r²SCAN+rVV10 gives VNi3 (101) [I4/mmm] deposited on palladium diselenide (001) [Pbca] (remark: this method failed a lab check: work of separation) a work of separation of 3.21 J/m². r²SCAN+rVV10 with HSE06 band edges predicts that a titanium nitride (100) [Fm-3m]/zinc sulfide (110) [F-43m] Schottky contact (remark: this method failed a lab check: a barrier's change between two metals on one substrate) has an electron barrier of 0.69 eV and a hole barrier of 2.71 eV. r²SCAN+rVV10 with HSE06 band edges predicts that a silver sulfate (011) [Fddd]/Ga2AsP (100) [P-4m2] [zincblende (110)] junction has a valence offset (film less substrate) of -2.20 eV and a conduction offset (film less substrate) of -0.79 eV. r²SCAN+rVV10 gives Cu2SnTe3 (010) [Imm2] deposited on germanium monosulfide (100) [Pnma] (remark: this method failed a lab check: work of separation) a work of separation of 0.30 J/m². r²SCAN+rVV10 with HSE06 band edges predicts that a HgCdTe2 (001) [P-4m2] [zincblende (100)]/strontium selenide (100) [Fm-3m] junction has a valence offset (film less substrate) of 0.70 eV and a conduction offset (film less substrate) of -1.81 eV. r2SCAN meta-GGA gives PtTi on top of alumina (remark: a learned potential made the glass) a work function of the parted electrode of 3.648 eV and a unrelaxed work of separation of 2.594 J/m². r2SCAN meta-GGA predicts that palladium monosilicide/silicon (001), with segregated Ag has an interface energy of 1.09 J/m². r²SCAN+rVV10 predicts that SrMg (100) [Pm-3m] deposited on MnIr (110) [P4/mmm] has a work of separation of 2.84 J/m², a shortest distance across of 2.59 Å and a contact potential of -1.48 eV. r²SCAN+rVV10 predicts that pentaniobium trisilicide (110) [I4/mcm] deposited on zirconia (110) [Fm-3m] has a shortest distance across of 2.07 Å and an interface dipole of 1.63 eV. r2SCAN meta-GGA gives crystalline Cu3Ir on top of hafnium oxide (remark: a learned potential made the glass) a work function of the parted electrode of 5.116 eV and a unrelaxed work of separation of 1.279 J/m². r²SCAN+rVV10 predicts that Al5C3N (0001) [P63/mmc] deposited on barium zincate (10-10) [P3121] has a work of separation of 1.85 J/m², a shortest distance across of 1.84 Å and an interface dipole of 0.14 eV. r²SCAN+rVV10 predicts that hafnium oxide (010) [Pbca] deposited on silver pertechnetate (001) [I41/a] has a work of separation of 1.76 J/m², a shortest distance across of 2.15 Å and an interface dipole of 0.54 eV. r²SCAN+rVV10 predicts that Pm-3n Nb3Te(100) on P43212 ZnP2(001) has a shortest distance across of 2.47 Å and an interface dipole of -0.55 eV. r²SCAN+rVV10 predicts that bismuth (0001) in contact with zinc fluoride (100) (rutile type) has a spacing of 2.70 Å. r²SCAN with HSE06 band edges gives Hf5Si3/silicon (001), with segregated Se (remark: this method failed its lab check) an electron barrier of 0.29 eV and a hole barrier of 0.83 eV. r²SCAN with HSE06 band edges predicts that RhGe on GaSb(001) (remark: this method failed a lab check: a barrier's change between two contacts on one III–V crystal; this method failed a lab check: a barrier's change between two nitrides or other such compounds on Si or Ge) has an electron barrier of 0.37 eV and a hole barrier of 0.17 eV.